TaVSi (P4/nmm)
functional: DFT (r2SCAN)
volume: 15 Å³/atom

In3PtK3O8 (#166)
functional: DFT (r2SCAN)
volume: 15 Å³/atom

Ni2La2AsP (#187)
functional: DFT (r2SCAN)
volume: 20 Å³/atom

BiBa4S2 (#63)
functional: r2SCAN+rVV10
volume: 39 Å³/atom

RhKTe2 (#166)
functional: r2SCAN+rVV10
volume: 28 Å³/atom

BaCrF4 (C2/m)
functional: r2SCAN+U
volume: 18 Å³/atom

Rh6SiB3 (#11)
functional: DFT (r2SCAN)
volume: 12 Å³/atom

Sc6CAs2 (P21/c)
functional: DFT (r2SCAN)
volume: 20 Å³/atom

CuPt4La2Ge3 (#115)
functional: DFT (r2SCAN)
volume: 19 Å³/atom

SbP4O12 (#15)
functional: DFT (r2SCAN)
volume: 12 Å³/atom

GaPtTa6 (#200)
functional: DFT (r2SCAN)
volume: 17 Å³/atom

PtCs2I4Br2 (#139)
functional: r2SCAN+rVV10
volume: 38 Å³/atom

AlAgZr2 (#47)
functional: DFT (r2SCAN)
volume: 20 Å³/atom

PtNiCo (#107)
functional: DFT (r2SCAN)
volume: 12 Å³/atom

Ga2AuRh4Cr (#123)
functional: DFT (r2SCAN)
volume: 14 Å³/atom

In5Cu2Y4 (#10)
functional: DFT (r2SCAN)
volume: 24 Å³/atom

NiTiB (#63)
functional: DFT (r2SCAN)
volume: 10 Å³/atom

Sn9In2Ba (#166)
functional: DFT (r2SCAN)
volume: 31 Å³/atom

Sn4Zn3PtSr2 (#115)
functional: DFT (r2SCAN)
volume: 24 Å³/atom

FeNb2B2 (#65)
functional: DFT (r2SCAN)
volume: 12 Å³/atom

C20H17GeN (#2)
functional: r2SCAN+rVV10
volume: 10 Å³/atom

In3Ir2TiZr2 (#38)
functional: DFT (r2SCAN)
volume: 19 Å³/atom

LaRb3Te2O9 (#194)
functional: DFT (r2SCAN)
volume: 17 Å³/atom

Ni2CaSi3 (#63)
functional: DFT (r2SCAN)
volume: 15 Å³/atom

MgNiCrO(PO4)2 (Pnma)
functional: r2SCAN+U
volume: 11 Å³/atom

Pd8SbTe2 (C2/m)
functional: DFT (r2SCAN)
volume: 17 Å³/atom

BiMnInO6 (P-31c)
functional: r2SCAN+U
volume: 12 Å³/atom

In2IrMg3La3 (#189)
functional: DFT (r2SCAN)
volume: 27 Å³/atom

Ru2Li3NaO6 (#12)
functional: DFT (r2SCAN)
volume: 9 Å³/atom

Co2CrB4 (#71)
functional: DFT (r2SCAN)
volume: 8 Å³/atom

Pd15Fe4Mn (#123)
functional: DFT (r2SCAN)
volume: 14 Å³/atom

RhNi2I6 (#12)
functional: r2SCAN+U+rVV10
volume: 30 Å³/atom